| Formula | Symmetry | Method | Formation enthalpy [eV/atom] |
|---|---|---|---|
| K2SnGeH6 | Pm | r2SCAN+rVV10 | -0.2 |